{"compound": "chalcopyrite CuAlS2", "space_group": "I-42d", "system": "(110) surface, 7.4 Å film", "method": "DFT-LDA", "remark": "doubtful: it includes the strain energy of another functional's geometry", "surface formation energy [J/m²]": 0.75}
{"compound": "Al2InN3", "space_group": "P-3m1", "system": "(10-10) facet, slab thickness = 7.9 Å", "method": "PBE+D3(BJ)", "remark": "doubtful: it includes the strain energy of another functional's geometry", "surface formation energy [J/m²]": 3.27}
{"compound": "GaAlO3", "space_group": "Pmn21", "system": "(100) surface, 9.2 Å film", "method": "PBE+D3(BJ)", "remark": "doubtful: it includes the strain energy of another functional's geometry", "surface formation energy [J/m²]": 1.02}
{"compound": "AlCu", "space_group": "R-3m", "system": "(10-10) surface, 4.0 Å film", "method": "DFT (PBE)", "surface formation energy [J/m²]": 1.11}
{"compound": "CsCl-type ScRu", "system": "(110) facet, slab thickness = 9.1 Å", "method": "r2SCAN meta-GGA", "remark": "doubtful: it includes the strain energy of another functional's geometry", "surface formation energy [J/m²]": 2.04}
{"compound": "Zr4AgCu", "space_group": "C2/m", "system": "(100) surface, 22.7 Å film", "method": "DFT (PBEsol)", "surface formation energy [J/m²]": 2.32}
{"compound": "Ga2Al2GeO8", "space_group": "C2/m", "system": "(001) facet, slab thickness = 7.6 Å", "method": "MACE-MPA-0+D3(BJ) (machine-learned potential)", "surface formation energy [J/m²]": 1.35}
{"compound": "orthorhombic BaI2", "system": "(010) facet, slab thickness = 8.2 Å", "method": "PET-OMAD-S+D3(BJ) (machine-learned potential)", "surface formation energy [J/m²]": 0.39}
{"compound": "AgAl", "space_group": "R-3m", "system": "(11-20) facet, slab thickness = 5.8 Å", "method": "EAM (force field)", "surface formation energy [J/m²]": 1.12}
{"compound": "SrAl2Si2", "space_group": "P-3m1", "system": "(11-20) surface, 8.4 Å film", "method": "PET-OMat-S (machine-learned potential)", "surface formation energy [J/m²]": 0.73}
{"compound": "CoPtSi2", "space_group": "Pmc21", "system": "(010) facet, slab thickness = 11.8 Å", "method": "DFT (PBE)", "remark": "doubtful: it includes the strain energy of another functional's geometry", "surface formation energy [J/m²]": 2.13}
{"compound": "ordered Ta0.5Nb0.5C", "space_group": "P-6m2", "system": "(11-20) facet, slab thickness = 3.7 Å", "method": "PET-OMAD-S (machine-learned potential)", "remark": "doubtful", "surface formation energy [J/m²]": 2.22}
{"compound": "AgCuAl2", "space_group": "R3m", "system": "(11-20) facet, slab thickness = 7.2 Å", "method": "EAM (force field)", "surface formation energy [J/m²]": 1.22}
{"compound": "In", "space_group": "Im-3m", "system": "(110) surface, 8.1 Å film", "method": "DFT-LDA", "surface formation energy [J/m²]": 0.44, "measured": "In (I4/mmm): mean surface energy 0.63 J/m² (generally measured just below melting point)"}
{"compound": "Nb3S4", "space_group": "P63/m", "system": "(0001) surface, 8.4 Å film", "method": "DFT (PBEsol)", "surface formation energy [J/m²]": 1.29}
{"compound": "CoNiGe2Si2", "space_group": "R3m", "system": "(11-20) surface, 3.9 Å film", "method": "DFT (PBEsol)", "surface formation energy [J/m²]": 1.39}
{"compound": "NiAu", "space_group": "C2/m", "system": "(001) facet, slab thickness = 17.1 Å", "method": "DFT (PBEsol)", "surface formation energy [J/m²]": 1.58}
{"compound": "Ru", "space_group": "Fm-3m", "system": "(001) surface, 15.1 Å film", "method": "EAM (force field)", "surface formation energy [J/m²]": 2.87}
{"compound": "B27 TiSi", "system": "(010) facet, slab thickness = 3.6 Å", "method": "DFT (PBEsol)", "remark": "doubtful: it includes the strain energy of another functional's geometry", "surface formation energy [J/m²]": 2.20}
{"compound": "Y3C2Br", "space_group": "P-3m1", "system": "(11-20) surface, 7.2 Å film", "method": "DFT-LDA", "surface formation energy [J/m²]": 1.61}
{"compound": "Ga2PSb", "space_group": "Pmn21", "system": "(100) surface, 4.1 Å film", "method": "SevenNet-l3i5 (machine-learned potential)", "surface formation energy [J/m²]": 0.38}
{"compound": "InGaAsSb", "space_group": "R3m", "system": "(11-20) surface, 6.5 Å film", "method": "CHGNet 0.3.0 (machine-learned potential)", "surface formation energy [J/m²]": 0.18}
{"compound": "AuInSn", "space_group": "R-3m", "system": "(0001) facet, slab thickness = 15.3 Å", "method": "PBE+D3(BJ)", "remark": "doubtful: it includes the strain energy of another functional's geometry", "surface formation energy [J/m²]": 0.71}
{"compound": "AgCuClBr", "space_group": "P3m1", "system": "(11-20) facet, slab thickness = 4.0 Å", "method": "PET-MAD-S 1.6+D3(BJ) (machine-learned potential)", "surface formation energy [J/m²]": 0.23}